Simulation summary

1. In2Al2AsSb3 (Pmm2): r2SCAN meta-GGA calculated band gap 0.73 eV